Computed values

According to rev-vdW-DF2//r²SCAN+rVV10, the removal of one surface atom as GeH(g) on (100)-(2×1) Si0.5Ge0.5 with one H on each dimer atom (periodic surface cell, 1.23 nm² in area) (remark: not checked against measurements; an upper bound; one random arrangement of the alloy) has an energy of removal at the most favourable site found, using surface ligands where any are needed of 5.34 eV.
According to RPBE on rescaled r²SCAN geometries, a freestanding nanowire (growth direction [110], diameter 0.81 nm) of NiSi2 (Fm-3m) (15 atoms per unit cell, composition Ni5Si10, T = 300 K, transport along the wire axis) (remark: not checked against measurements; run without spin, though it may be magnetic) has a ballistic quantum conductance at ΔEF = -0.2 eV of 3.00 G₀, a ballistic quantum conductance at ΔEF = -0.1 eV of 3.03 G₀, a ballistic quantum conductance at ΔEF = +0.1 eV of 5.43 G₀ and a ballistic quantum conductance at ΔEF = +0.2 eV of 4.96 G₀.
At the ωB97M-V//ωB97X-D3(BJ) level, the reactant complex of the gas-phase oxidative addition Ru(cod)(CO)2 + NH3 → RuH(NH2)(cod)(CO)2 (singlet; cod: 1,5-cyclooctadiene) (remark: not checked against measurements) shows a H(298 K) − ΣH(free reactants, 298 K) of -78.0 kJ/mol.
According to PBE0-D3(BJ)//ωB97X-D3(BJ), the electron-impact fragmentation of SbH2 gas into the cation SbH⁺ and the atomic anion H⁻ (remark: not checked against measurements) has a thermochemical threshold Eth(0 K) of 10.69 eV.
At the r²SCAN level, an O atom (bonded to 3 In and 1 Zn at 1.94 to 2.28 Å) in amorphous In-Ga-Zn oxide (In:Ga:Zn = 4:2:3) (defect-free, quenched sample 2) (remark: such values missed their lab check; a learned potential made the glass) shows a C_Q(¹⁷O) of -1.96 MHz and an EFG tensor asymmetry of 0.69.
At the ωB97M-V/C-PCM//B3LYP-D4 level, the reaction HF + SiHF2(GeH3) → SiHF3 + GeH4 in aqueous solution (1 M undissociated species in pure water, implicit solvent only) (remark: checked against only a few measurements) shows a free-energy change ΔG from reactants to products at 25 °C of -141.9 kJ/mol.
According to HSE06 on r²SCAN+rVV10 geometries, monoclinic (P21/c) HfO2 with Al on 12.5% of the cation sites and compensating vacancies on 3.12% of the O sites, with the dopants filling adjacent cation planes in turn, normal to the polar phase's a axis (no external stress, supercell composition Hf28Al4O62) (remark: not checked against measurements) has a theoretical band gap (counting any defect levels) of 5.66 eV.
According to HSE06, oxygen at the nitrogen position in hexagonal BN (at the measured lattice, charge 0, spin 1/2, about Cs symmetry, nucleus: O with 3 B at 1.44 to 1.61 Å, part of the defect, 1.61 Å from the atom with the most spin) has a smallest-magnitude principal value of the ¹⁷O hyperfine tensor of -72.2 MHz, a ¹⁷O principal hyperfine coupling constant (middle by magnitude) of -72.4 MHz, a largest-magnitude principal value of the ¹⁷O hyperfine tensor of -89.2 MHz and a core spin-polarisation contribution to A_iso(¹⁷O) of 2.52 MHz.